Calculated properties

titanium chromium carbide (Ti3CrC4) in R-3m
functional: DFT-PBEsol
electronic density of states near the Fermi level (within about 0.4 eV): 0.423 states/eV per atom
spin polarization near the Fermi level: 5.94 %
highest spin magnetic moment among all atomic sites: 0.161 μ_B

Bi-Pd compound Bi2Pd in Pa-3, neutral missing Bi atom (V_{Bi}), supercell size: 24 atoms
functional: DFT-HSE06
electronic density of states near the Fermi level (within about 0.4 eV): 0.432 states/eV per atom

Hf-Cu-Zn compound Hf3Cu2Zn3 in P-62m, neutral Cu antisite on the Zn site (Cu_{Zn}), supercell size: 24 atoms
functional: OFR2
electronic density of states near the Fermi level (within about 0.4 eV): 0.763 states/eV per atom

Ca3Mg4 in P63/m, neutral Ca vacancy, 28-atom cell
functional: MS0
electronic density of states near the Fermi level (within about 0.4 eV): 0.707 states/eV per atom

Sc-Pd-Ag compound Sc3Pd4Ag in R-3m, Cu dopant on a Pd site (Cu_{Pd}) (next to 3 Ag, 6 Pd and 5 Sc), 1 out of 16
functional: DFT-PBEsol
electronic density of states near the Fermi level (within about 0.4 eV): 0.592 states/eV per atom

Mo-Ni-Cu compound MoNi2Cu in P4/mmm, Co dopant on a Ni site (Co_{Ni}), 1 out of 16
functional: DFT-r2SCAN
electronic density of states near the Fermi level (within about 0.4 eV): 0.788 states/eV per atom

Y8CTe4Se3 in R-3m, neutral Y vacancy (13-fold site), 32-atom cell
functional: r2SCAN+SOC
electronic density of states near the Fermi level (within about 0.4 eV): 0.318 states/eV per atom

barium hafnium vanadium oxide (Ba3Hf2VO9) in P-3m1, neutral missing Hf atom (Va_{Hf}), supercell size: 30 atoms
functional: DFT-r2SCAN
remark: doubtful
electronic density of states near the Fermi level (within about 0.4 eV): 0.270 states/eV per atom
M_tot per cell: 1.93 μ_B
highest spin magnetic moment among all atomic sites: 0.578 μ_B

Sc-Au-In compound Sc4Au3In in R-3m, neutral Sc antisite on the Au site (Sc_{Au}) (8-fold site), supercell size: 32 atoms
functional: DFT-PBEsol
electronic density of states near the Fermi level (within about 0.4 eV): 1.019 states/eV per atom

Ir4Ga3Al in P4/mmm, neutral Ir-on-Al antisite, 32-atom cell
functional: HSE03
electronic density of states near the Fermi level (within about 0.4 eV): 0.317 states/eV per atom

FePt2Ni5 in Cmmm, neutral O interstitial, 32-atom cell
functional: DFT-PBEsol
electronic density of states near the Fermi level (within about 0.4 eV): 1.242 states/eV per atom
spin polarization near the Fermi level: -38.64 %
highest spin magnetic moment among all atomic sites: 2.900 μ_B

monoclinic BaIrO3 in C2/m, Co dopant on an Ir site (Co_{Ir}) (site 2 of 4), 1 out of 6
functional: r2SCAN+rVV10
electronic density of states near the Fermi level (within about 0.4 eV): 0.356 states/eV per atom
spin polarization near the Fermi level: -48.09 %
M_tot per cell: 4 μ_B
highest spin magnetic moment among all atomic sites: 0.654 μ_B

Ta-Rh compound TaRh in P4/nmm, Mo dopant on a Ta site (Mo_{Ta}), 1 out of 16
functional: DFT-PBEsol
electronic density of states near the Fermi level (within about 0.4 eV): 0.838 states/eV per atom

Hf-Zr-Al compound Hf2Zr2Al3 in Cmmm, neutral interstitial C (C_{i}), supercell size: 28 atoms
functional: DFT (LDA)
electronic density of states near the Fermi level (within about 0.4 eV): 0.618 states/eV per atom

MnFePd3Ni3 in Pmmm
functional: SOGGA11
electronic density of states near the Fermi level (within about 0.4 eV): 0.848 states/eV per atom
spin polarization near the Fermi level: -22.68 %
highest spin magnetic moment among all atomic sites: 3.575 μ_B

In7AsSb6 in Cm, Sn substituting for In (site 7 of 7), 1 in 21
functional: HISS
electronic density of states near the Fermi level (within about 0.4 eV): 0.100 states/eV per atom

Ti2MoAl5 in P4/mmm, Hf substituting for Ti (site 2 of 2), 1 in 8
functional: GAM
electronic density of states near the Fermi level (within about 0.4 eV): 0.736 states/eV per atom

CSi7 in P-4m2, B substituting for Si (site 2 of 4), 1 in 28
functional: GFN1-xTB (tight binding)
electronic density of states near the Fermi level (within about 0.4 eV): 0.189 states/eV per atom

Ge6Si5C3 in Cm
functional: AM05
electronic density of states near the Fermi level (within about 0.4 eV): 0.079 states/eV per atom

Sr-Au-Ag-Ga compound Sr2Au4AgGa3 in C222, neutral Ag antisite on the Au site (Ag_{Au}) (site 1 of 3), supercell size: 30 atoms
functional: MS-PBEl
electronic density of states near the Fermi level (within about 0.4 eV): 0.410 states/eV per atom

InAlPSb in P3m1, Bi substituting for Sb, 5.56% Bi
functional: DFT-r2SCAN
electronic density of states near the Fermi level (within about 0.4 eV): 0.067 states/eV per atom

La-Rh-Au compound La2Rh2Au in P2/m
functional: r2SCAN+SOC
electronic density of states near the Fermi level (within about 0.4 eV): 0.581 states/eV per atom

WMoGeSi3 in P4/mmm, neutral missing Si atom (V_{Si}) (next to 4 Ge, 1 Mo, 1 Si and 4 W), supercell size: 48 atoms
functional: DFT-PBEsol
electronic density of states near the Fermi level (within about 0.4 eV): 0.267 states/eV per atom

Ti-Ru-Ag-Al compound TiRuAgAl in I-4m2, neutral Ru antisite on the Ag site (Ru_{Ag}), supercell size: 36 atoms
functional: rev-vdW-DF2
electronic density of states near the Fermi level (within about 0.4 eV): 0.576 states/eV per atom

Au-Ag-Sn compound Au3Ag9Sn4 in P3m1
functional: BLYP
electronic density of states near the Fermi level (within about 0.4 eV): 0.352 states/eV per atom

Ta-W compound Ta3W5 in Im-3m, Nb dopant on a Ta site (Nb_{Ta}), 1 out of 12
functional: r2SCAN+SOC
electronic density of states near the Fermi level (within about 0.4 eV): 0.533 states/eV per atom

Sc4AsBi3 in Cmmm
functional: r2SCAN+SOC
electronic density of states near the Fermi level (within about 0.4 eV): 0.229 states/eV per atom

lanthanum cobalt palladium germanide (La2CoPd3Ge4) in P4mm, Y dopant on a La site (Y_{La}) (18-fold site), 1 out of 8
functional: DFT (LDA)
electronic density of states near the Fermi level (within about 0.4 eV): 0.658 states/eV per atom

magnesium palladium gold phosphide (Mg4Pd9AuP4) in Cmmm, middle pair
functional: optB88-vdW
electronic density of states near the Fermi level (within about 0.4 eV): 0.256 states/eV per atom

V6WGe in Pm-3, neutral W-on-V antisite, 32-atom cell
functional: DFT-r2SCAN
electronic density of states near the Fermi level (within about 0.4 eV): 0.831 states/eV per atom

BaSrZn4AlSn3 in I212121
functional: DFT-r2SCAN
remark: doubtful
electronic density of states near the Fermi level (within about 0.4 eV): 0.224 states/eV per atom

Ru-Rh-Pt compound RuRh2Pt in I4/mmm, Zn dopant on a Pt site (Zn_{Pt}), x_Zn = 20%
functional: DFT-PBEsol
electronic density of states near the Fermi level (within about 0.4 eV): 1.071 states/eV per atom